* formation of [Hf(C6H8N3O2)(OH)3(H2O)] from [Hf(OH)4(H2O)2] and C6H9N3O2 in aqueous solution with release of 2 H2O, ligand, in any protonation state: L-histidinate: PBE0-D3(BJ)/SMD//B3LYP-D4 with 12 explicit outer waters (remark: not checked against measurements, and ωB97M-V/SMD's mean absolute error on binding constants is 2.5 log units) decadic logarithm of Keq at 25 °C 2.6
* SiO2(101) (α-cristobalite, 4.9 single silanols/nm²), reaction O-SiH2(NHtBu)* + NH3 → O-SiH(NH2)(NHtBu)* + H2 (co-reactant's ligand exchange; following O-H* + SiH2(NHtBu)2 → O-SiH2(NHtBu)* + tBuNH2; the grafted Si is bonded to one O of the surface), in-plane supercell area of 1.63 nm²: HSE06-D3(BJ)//r²SCAN+rVV10 with a CCSD(T) cluster correction (remark: r2SCAN+rVV10 missed its lab check on barriers; a higher saddle may lie on the way) intrinsic activation energy (adsorbed state to transition state) 1.80 eV, saddle-point energy relative to the reactant asymptote 1.11 eV
* amorphous In-Zn oxide (In:Zn = 2:1), In atom (neighbours O at 2.11, 2.16, 2.17, 2.19, 2.22 and 2.25 Å; nearest metal In at 3.17 Å), defect-free, quenched sample 7: LAK ΔSCF on r²SCAN geometries (remark: not checked against measurements; a learned potential made the glass) In 3d BE shift vs. mean In BE of the defect-free film -0.33 eV
* orthorhombic diantimony triselenide (Pnma), S_Se, 4c Wyckoff site, 3 Sb neighbors, mean distance 2.76 Å: DD-RSH-CAM (remark: a charge may not be stable) charge-state transition level (0/+2) referenced to the VBM 0.05 eV, charge-state transition level (0/+2) under the CBM 1.32 eV
* single scandium atom in place of Ni in the top plane of the ferromagnetic Ni (111) surface: rev-vdW-DF2 (remark: this method missed its lab check on pure metals) Sc_Ni defect formation energy (μ_Sc from solid Sc, μ_Ni from ferromagnetic bulk Ni) -1.93 eV, segregation energy relative to the equivalent site 4.0 Å below the surface (negative if this site is favored) -0.89 eV
* vapor-phase conversion of SiH(OCH3)3 and AlH3 into SiH2(OCH3)2 and AlH2(CH3O) by exchange of ligands: PW6B95-D3(BJ)//ωB97X-D3(BJ) (remark: not checked against measurements) ΔrH(298 K) -19.9 kJ/mol
* Al(CH3)3 adsorbed on Al/Ni-terminated NiAl(110) precovered with 3.0 (EtCp) per nm², in-plane cell area 1.64 nm²: r²SCAN+rVV10//rev-vdW-DF2 (remark: the same calculation in rev-vdW-DF2 missed its lab check on clean surfaces; it may split as it lands) adsorption energy (negative values indicate binding) -0.96 eV
* As replacing Al near the interface between an Al2O3 overlayer and cation-terminated In0.5Ga0.5As(001), 1.5 Å into the amorphous Al2O3 from interface 1, the upper cation-terminated (001) face of In0.5Ga0.5As against Al2O3, at a site bonded to 4 O, Fermi level at the VBM of In0.5Ga0.5As, against grey As and fcc Al: r²SCAN (remark: one site in one model; not converged with the cell's size; not checked against measurements) E_f (q = -1) 5.38 eV
* amorphous InGaZnO4 with 6.9 OH/nm², band of the Al-O stretch of OH bonded to Al and Zn (mixed with the Al-O stretch of OH bonded to Al and In; one mode per cell) at the reacting site after the step O-AlCl2* + H2O → O-AlCl(OH)* + HCl (earlier: AlCl3 monomer binds at O-H and loses Cl as HCl), in-plane cell area of 1.2 nm²: r²SCAN+rVV10 (remark: not checked against measurements; one small patch, and a learned potential made the glass; noisy force constants; the product may have lower forms) IR band intensity per simulation cell (electric field along the surface normal) 32 km/mol
* zero-bias junction of FE Hf0.5Zr0.5O2(001) (Pca2_1) with Ti-terminated TiN(111) on both sides, 8 cation planes, ordered alloy model, TiN in the rock-salt structure strained to fit the film, abrupt interfaces with a single polar domain, P counted from cubic fluorite, top-interface first electrode plane with its metal swapped for W, polarized away from the top interface: r²SCAN+rVV10 (remark: not checked against measurements; the film became distorted at an interface; the reference film became distorted at an interface) shift in the top-interface electron SBH from the unmodified interface's 0.40 eV
* Ru(0001) (clean surface), C atom (bonded to 3 H and Hf, and to 2 Ru of the surface) of intact adsorbed HfCp2Me2, coverage 0.99 × 10¹⁴ cm⁻²: PBEsol ΔSCF on r²SCAN+rVV10 geometries (remark: not checked against measurements; partly dissociated, with a bond stretched by over 18%) core-level C 1s binding-energy shift (relative to C bonded to 3 H and Hf in gaseous HfCp2Me2, after adding the adsorbate-free surface's work function) 1.38 eV
* an N vacancy with added F near the interface of Si3N4 on Si(001), 3.7 Å into the amorphous Si3N4 from interface 1: TASK (remark: one site in one model; a metastable level in HSE06; the same calculation in HSE06 missed its lab check) thermodynamic transition level ε(+2/+1) relative to the Si valence band maximum 0.86 eV
* baddeleyite (zirconium(IV) oxide), Pd_Zr, charge -1, spin 1/2, about C1 symmetry, nucleus: Zr with 7 O at 2.00 to 2.32 Å, 3.94 Å from the atom with the most spin: PBEsol on HSE06 geometries (remark: hardly checked against measurements for such a metal; the isotropic part lacks core polarization) anisotropic component (A∥ − A_iso)/2 of the ⁹¹Zr hyperfine tensor -1.62 MHz
* otherwise unpassivated InN(10-10) surface, reaction SiH3* + H* → SiH2* + H2(g) (elimination from an adsorbed fragment; the group's H leaves with the other site's H) at two bonded surface atoms (In-H and N-SiH3), A = 1.61 nm² per surface cell: rev-vdW-DF2//r²SCAN+rVV10 (remark: not checked against measurements; no saddle was found) ΔE‡ 1.87 eV
* Au_3 cluster on a 1T-SnS2 monolayer, lowest-energy structure found, unreacted with the surface: GGA-PBEsol (remark: the same calculation in r2SCAN+rVV10 missed its lab check; a much lower form may have been missed; the flat form may be barely stable, or a saddle) energy per atom relative to the bulk metal 1.24 eV, cluster binding energy per atom with respect to atoms in vacuum (> 0 if bound) 2.49 eV
* cubic yttrium sesquioxide (Ia-3), (Zr_Y–H_i) defect complex, charge -1, C1 symmetry, local vibrational mode: the 2nd highest of 3: r²SCAN harmonic wavenumber ν̃ 1116 cm-1, harmonic vibrational frequency of the deuterated defect (H → D) 802 cm-1
* SiC (P63mc), interstitial Na at the Si core of the basal 90° Shockley partial, 4H polytype, Burgers vector 1/3⟨1-100⟩, line along ⟨11-20⟩, glide plane (0001), core structure: glide set, with the single-period reconstruction, one defect per 12.3 Å of line: r²SCAN shortest bond length of Na at the dislocation core in the +1 charge state 2.17 Å, Löwdin Q(Na), core site, charge state +1 0.80 e, distance from the dislocation core center to the most stable site, q = +1 2.5 Å, excess Voronoi volume, in the undecorated dislocation core, of the lowest-energy site for defect charge +1 2.8 %
* beta-trisilicon tetranitride (P63/m), Fe_Si, global-minimum configuration found for each charge state: r²SCAN (remark: the spin is unsure; a doubtful electronic state; not checked against measurements) relaxation volume ΔV_rel of the 0 charge state 5.1 Å^3
* AlF3, recoiling F atom, α-AlF3 structure, bonded to 2 Al, 176-atom cell at 0 K, kicked about 3° off [0001], 54° from pointing at a bonded neighbour, on a line that passes 0.8 Å from the F atom 4.1 Å ahead, one trajectory after a recoil of 15.7 eV: r²SCAN molecular dynamics PKA kinetic energy at t = 31.26 fs 1.88 eV, PKA kinetic energy at t = 46.49 fs 0.27 eV, PKA kinetic energy at t = 69.68 fs 0.36 eV, PKA kinetic energy at t = 103.62 fs 0.65 eV, PKA kinetic energy at t = 152.16 fs 0.54 eV
* originally bare (010) face of alpha-MoO3 after uptake of 3.1 HCl molecules per square nanometer, surface area of 1.29 nm² per cell: r²SCAN+rVV10 (remark: a rebuilt layer, which a real surface needn't reach; from a provisional projection; the slab may be too thin) average Mo-O back-bond ICOHP before surface modification (bonds that stay intact, surface Mo that receives 1 added Cl) -6.54 eV, mean ICOHP per intact Mo–O back bond in the modified surface, surface Mo carrying 1 added Cl -7.13 eV
* titanium monosilicide (TiSi) (Pnma), He_i, most favorable site, He coordination: 4 Ti + 2 Si, reference state: He(g): r²SCAN (remark: not checked against measurements) solution energy without ZPE correction 3.90 eV, dissolution energy including zero-point vibrational energy 3.99 eV
* copper (Cu) (Fm-3m), adsorbed atomic I on the (111) surface, A step (close-packed, square microfacet) on (557), unreconstructed, 12.4-Å-wide terraces, 1 I/7.6 Å of step at the step, I–Cu coordination 1 (foot) + 1 (edge) + 2 (terrace): GGA-PBEsol z − z(unrelaxed step edge) 0.25 Å, lateral offset from the unrelaxed step edge toward the lower terrace 2.69 Å, minimum I-Cu distance 2.66 Å
* CH2OH adsorbed on the Rh(111) surface with 1.9 preadsorbed EtCp ligands per nm², in-plane cell area 1.57 nm²: optB88-vdW//rev-vdW-DF2 (remark: the same calculation in rev-vdW-DF2 missed its lab check on clean surfaces) energy of formation from CH4(g), H2O(g) and H2(g) 0.96 eV
* β-gallium sesquioxide, Cd_Ga, global-minimum configuration found for each charge state: HSE (remark: the supercell may bias an open shell's anisotropy; it may have changed its form; not checked against measurements) thermodynamic transition level ε(+1/0) relative to the valence band maximum under +2% biaxial strain in the (001) plane 0.402 eV
* amorphous oxide with a metal composition of In:Ga:Zn = 5:1:3, O atom (bonded to 3 In and 1 Zn; 2.69 Å from the defect) at interstitial H (charge -1; as H on metal; nearest metals Zn at 1.7 Å, In at 1.9 Å, In at 2.7 Å, In at 3.3 Å and Ga at 3.3 Å): r²SCAN (remark: not checked against measurements; a learned potential made the glass; usually not the lowest form at this charge; without the cell's charged background, about 0.2 eV higher per unit of positive charge; with the core hole its sign may differ) initial-state O 1s core-level binding energy shift relative to the O average in the defect-free film 0.03 eV, initial-state chemical shift of the O 1s XPS binding energy from the same atom's defect-free value -0.25 eV
* gaseous ZnEt(SH), name: ethyl(sulfanyl)zinc: binary-encounter-Bethe (BEB) theory on G0W0 levels//ωB97X-D3(BJ) (remark: not checked against measurements) total electron-impact ionization cross section at 10 eV 0.129 Å², total electron-impact ionization cross section at 12 eV 0.858 Å², total electron-impact ionization cross section at 15 eV 2.48 Å², total electron-impact ionization cross section at 20 eV 5.45 Å², total electron-impact ionization cross section at 30 eV 9.60 Å², total electron-impact ionization cross section at 50 eV 12.8 Å²
* gas-phase reaction Ga(C2H5)2(OH) + H2O → Ga(C2H5)(OH)2 + C2H6: transition-state theory with Eckart tunneling on PW6B95-D3(BJ)//ωB97X-D3(BJ) (remark: the same calculation in ωB97M-V missed its lab check on rates) log10 of the high-pressure-limit rate constant (cm³ molecule⁻¹ s⁻¹) at 100 °C -21.2, log10 of the high-pressure-limit rate constant (cm³ molecule⁻¹ s⁻¹) at 200 °C -19.7, log10 of the high-pressure-limit rate constant (cm³ molecule⁻¹ s⁻¹) at 300 °C -18.6, log10 of the high-pressure-limit rate constant (cm³ molecule⁻¹ s⁻¹) at 400 °C -17.8
* SiH2Cl2* → SiH2Cl* + Cl* on tetragonal WSi2(112), Si-terminated, 4.8 CH3 nm⁻² precoverage, in-plane cell area 1.24 nm²: harmonic transition-state theory on rev-vdW-DF2 (remark: this method missed its lab check on clean surfaces' barriers; the barrier may be too high, as the path starts above the reactants' lowest state; the layer rearranges into a higher form than its reference, and a lower one may exist) log10(k1/s⁻¹), forward step, T = 200 °C -4.6, log10(k1/s⁻¹), forward step, T = 300 °C -1.7, log10(k1/s⁻¹), forward step, T = 400 °C 0.3, log10 of the reactive sticking probability at 300 °C, assuming no blocking by the layer -15.7
* the gas-phase protolysis SiH3F + H2 → SiH4 + HF: ωB97M-V//ωB97X-D3(BJ) (remark: this method missed its lab check on activation energies) singlet TS enthalpy relative to isolated reactants (T = 298 K) 240.0 kJ/mol
* vapor-phase conversion of IrCl(CO)3 and N2O to IrOCl(CO)3 and N2 via oxygen transfer: transition-state theory with Eckart tunneling on PW6B95-D3(BJ)//ωB97X-D3(BJ) (remark: the same calculation in ωB97M-V missed its lab check on rates; part of the path wasn't followed, so the barrier may be higher; a far lower saddle may exist) log10 of the high-pressure-limit rate constant (cm³ molecule⁻¹ s⁻¹) at 100 °C -40.9, log10 of the high-pressure-limit rate constant (cm³ molecule⁻¹ s⁻¹) at 200 °C -35.0, log10 of the high-pressure-limit rate constant (cm³ molecule⁻¹ s⁻¹) at 300 °C -31.1, log10 of the high-pressure-limit rate constant (cm³ molecule⁻¹ s⁻¹) at 400 °C -28.3
* amorphous oxide with a metal composition of In:Ga:Zn = 2:1:1, metal with a share of the trapped electrons at an O vacancy (charge 0): HSE06 on r²SCAN geometries (remark: such values missed their lab check; a learned potential made the glass; some sites may ionize in a larger cell) mean absolute ⁶⁷Zn NQCC (C_Q) across 6 sites where that atom is Zn 23.2 MHz, minimum magnitude of the ⁶⁷Zn quadrupolar coupling constant C_Q over 6 sites where that atom is Zn 16.1 MHz, maximum magnitude of the ⁶⁷Zn quadrupolar coupling constant C_Q over 6 sites where that atom is Zn 45.9 MHz, site-to-site variation in the absolute ⁶⁷Zn quadrupole coupling constant C_Q (1σ, 6 zinc sites) 11.6 MHz, mean absolute ⁷¹Ga NQCC (C_Q) across 21 sites where that atom is Ga 20.2 MHz, minimum absolute ⁷¹Ga quadrupolar coupling constant C_Q among 21 sites where that atom is Ga 12.0 MHz
* clean h-La2O3(0001) surface, Cl atom (bonded to Hf) of intact adsorbed HfCl4, coverage 0.83 × 10¹⁴ cm⁻²: HSE06 ΔSCF on r²SCAN+rVV10 geometries (remark: not checked against measurements; a little less sure, as it converged slowly) Cl 2p3/2 binding energy shift relative to Cl bonded to Hf in gas-phase HfCl4 -2.78 eV